Task: estimate the DFT (PBEsol) result for Ru₅Rh₂(100) (space group C2/m, no. 12) (13.2 Å film).
Answer: density of states within about 0.2 eV of the Fermi level 1.211 states/eV per atom

Task: estimate the DFT (PBEsol) result for the (11-20) surface of CoRhAl (space group P3m1) (5.4 Å film).
Answer: density of states within about 0.2 eV of the Fermi level 1.269 states/eV per atom, spin polarisation near the Fermi level -50.30 % and largest spin moment on one atom 1.582 μB

Task: estimate the DFT (PBE) result for In₃Sr(0001) (space group P6₃/mmc, no. 194) (10.0 Å film) (remark: doubtful).
Answer: density of states within about 0.2 eV of the Fermi level 0.535 states/eV per atom

Q: What does SCAN give for MoIr(112̄0) (space group P6̄m2, no. 187) (6.9 Å film)?
A: The density of states within about 0.2 eV of the Fermi level is 1.026 states/eV per atom.